DFT results

| Formula | Symmetry | Case | Functional | Result |
|---|---|---|---|---|
| Co4TaNb | F-43m, No. 216 | - | r2SCAN meta-GGA | density of states within about 0.2 eV of the Fermi level 1.455 states/eV per atom |
| W4Mo3N7 | P-6m2 | P-6m2 order with 14% unlike pairs | revTPSS | density of states within about 0.4 eV of the Fermi level 0.531 states/eV per atom |